Simulation summary

Compound & Case & Theory & Remark & Result \\
\hline
amorphous In-Ga-Zn-O (In:Ga:Zn = 2:3:1) & O atom (bonded to 2 In and 1 Ga; 3.43 Å from the defect) at interstitial H (charge -1; as a hydroxyl; nearest metals Zn at 2.5 Å, Ga at 2.6 Å, In at 2.8 Å, In at 2.9 Å and In at 3.0 Å) & HSE06 on r²SCAN geometries & such values missed their lab check; a learned potential made the glass; metals trap two of the electrons, and in HSE06 such forms are almost never as stable as charge +1; includes a lasting rearrangement of the glass & ¹⁷O quadrupole coupling constant (C_Q) 5.18 MHz \\
amorphous oxide of In and Zn in the atomic ratio 1:5 & O atom (bonded to 1 In and 4 Zn at 1.97 to 2.29 Å), defect-free, quenched sample 2 & r2SCAN & such values missed their lab check; a learned potential made the glass & ¹⁷O quadrupole coupling constant (C_Q) -1.68 MHz; quadrupolar asymmetry 0.85 \\